Computed values

Crystal, Space group, System, Functional, Remark, Result
intermetallic Cu₃Al, Pmmn, "0.2 at.% excess Al, with the a axis shorter than b", r2SCAN + transition-state theory with r2SCAN vibrations, this method missed its lab check on diffusion in compounds; leaves out a mechanism that could be faster; a lower path may exist, "diffusion activation energy Q in the b direction at 300 °C for net transport of entire formula units (not tracer diffusion) 1.73 eV; log10 of the mass-transport (not tracer) diffusion coefficient of whole formula units in cm²/s at 100 °C along the b axis -27.0; log10 of the mass-transport (not tracer) diffusion coefficient of whole formula units in cm²/s at 300 °C along the b axis -18.9; log10 of the mass-transport (not tracer) diffusion coefficient of whole formula units in cm²/s at 400 °C along the b axis -16.6; D0,b(formula unit), net transport, not tracer 0.0002 cm²/s; activation volume of the effective mass-transport diffusion coefficient of complete formula units, non-tracer, ∥ b 0.82 atomic volumes"
BC surface species on an Al₃Ti(110) slab with aluminum termination, -, -, rev-vdW-DF2, -, Bader net charge Q_ads -3.24 e; change in work function due to adsorption of one adsorbate per 1.4 nm² -0.03 eV; wavenumber of the stiffest harmonic adsorbate mode 951 1/cm
clean β-Si₃N₄(0001) surface, -, "etch step CF3I(g) → CF2 (on 1 N) + F (on 1 Si) + I (on 1 Si) (CF3I breaking its C-I bond), 1.50 nm² cell", r2SCAN+rVV10, "the surface is metastable, as it has a lower form; charges from the smooth valence density", total Bader charge Q of the gas-derived atoms in the TS structure -0.15 e; net charge of the gas-derived atoms from Bader analysis of the adsorbed product state -0.36 e
Na-Al co-doped wurtzite ZnO with 16.7% Na and 16.7% Al on the cation sites, -, "stress-free, one quasi-random Zn32Na8Al8O48 cell, uniform polarization reversal through the layered hexagonal structure", r2SCAN+rVV10, -, mean anion shift relative to the cation sublattice 1.209 Å; mean effective charge of an anion over its switching displacement -2.02 e
GeSi3, P-4m2, "interstitial Zn, an ordered alloy", r2SCAN with HSE06 band edges, a further charge may be stable; a charge may not be stable; a lower state may be missing; this method missed its lab check, highest stable charge state 2 e
gas-phase reaction Si(NHMe)4 → SiH(NHMe)3 + HN=CH2, -, -, ωB97M-V//PBE0-D3(BJ), not checked against measurements, "enthalpy of activation, ΔH‡, at T = 298 K for one step 330.1 kJ mol⁻¹; single-step barrier height in Gibbs free energy at 298 K and 1 bar 333 kJ mol⁻¹; single-step barrier height in Gibbs free energy at 500 K and 1 bar 334 kJ mol⁻¹; single-step barrier height in Gibbs free energy at 700 K and 1 bar 335 kJ mol⁻¹"
cleavage of one H atom from adsorbed CH₃NCCH₂ to form CH₃NCCH* and H* on the Sc/Si termination of ScSi(010) (axes chosen so that c < a < b), -, -, rev-vdW-DF2, not checked against measurements, "surface reaction energy ΔE, each adsorbate in its own cell -0.14 eV"
Yb-doped wurtzite AlN with Yb on 8.33% of cation sites, -, "stress-free, one quasi-random Al44Yb4N48 cell, single domain", DFT (r2SCAN), the same calculation in r2SCAN+rVV10 missed its lab check, "33 component of the piezoelectric strain tensor d 7.1 pm/V; 31 component of the piezoelectric strain tensor d -2.9 pm/V; 15 component of the piezoelectric strain tensor d -2.7 pm/V; effective d33,f of a film clamped by its substrate, along c 5.07 pm/V"